Calculated properties

With r2SCAN, we obtain for Cr3Se4 in Fd-3m a heat of formation of -0.80 eV per atom.
With r²SCAN+U, we obtain for CsBa7Cu4(AsO4)7(SO4) in Pm a heat of formation of -2.08 eV per atom.